Computed values

Crystal & Symmetry & Method & Result \\
\hline
kotulskite (palladium monotelluride) & - & HSE06 & density of states within about 0.2 eV of the Fermi level 0.389 states/eV per atom; mean Fermi velocity 7.380 10⁵ m/s \\
Rh (elemental rhodium) & R-3m & PBEsol+SOC & density of states within about 0.2 eV of the Fermi level 1.535 states/eV per atom \\